Simulation summary

GdIr₅ (space group P6/mmm) by r²SCAN -> total magnetic moment per atom 1.15 Bohr magnetons per atom
Cu₃O₄ (space group Fm-3m) by r²SCAN -> total magnetic moment per atom 0.14 Bohr magnetons per atom
Ir₂B (space group P6₃/mmc) by r²SCAN -> total magnetic moment per atom 0.00 Bohr magnetons per atom
Cs₂SnAs₂ (space group Ibam) by HSE06 -> total magnetic moment per atom 0.00 Bohr magnetons per atom